Simulation summary

monoclinic HgAlGaSe$_2$ (C2/m) was studied in DFT (r2SCAN), where its bulk modulus equals 20 GPa.